Calculated properties

(112̄0) 180° domain wall in wurtzite GaN, armchair inversion domain wall, biaxial strain of +5% normal to the polar axis by r2SCAN+rVV10 (remark: this method missed its lab check) → expansion across the domain wall 6 pm